LDA run on rhombohedral WS2 in No. 166 finished: density of states within about 0.2 eV of the Fermi energy = 0.345 states/eV per atom, mean Fermi velocity ⟨vF⟩ = 4.521 10⁵ m/s
r²SCAN run on high quartz (SiO2), under biaxial strain of -1.6% in the (0001) plane finished: strain energy per atom = 3.339 meV atom⁻¹, direction-averaged in-plane stress σip (positive for tension) = -2.441 GPa
rigid-ion Morse (force field) run on CoZnO2 in P3m1 (remark: not the ground state) finished: lowest optical phonon frequency at Γ (imaginary shown as negative) = 111.3 cm⁻¹
GGA-PBEsol run on rhombohedral SnSi5N8 in No. 166 finished: effective mass of electrons = 0.39 m0